formula	system	theory	iridium–carbon distance for the bond that the reaction cleaves [Å]	Mayer bond order (MBO) of the Ir–C bond cleaved during the reaction	aluminum–carbon distance for the bond that the reaction cleaves [Å]	Mayer bond order (MBO) of the Al–C bond cleaved during the reaction	d(Ir–C) for the bond formed by the reaction [Å]	Ir-C Mayer bond order (bond formed by the reaction)
reactant complex of the gas-phase ligand exchange Ir(CH2CHCHCH2)Cp + Al(CH3)3 → Ir(CH2CHCHCH2)(CH3) + Al(CH3)2Cp	spin multiplicity 1	ωB97X-D3(BJ)	2.20	2.23	1.99	1.04	3.73	0.00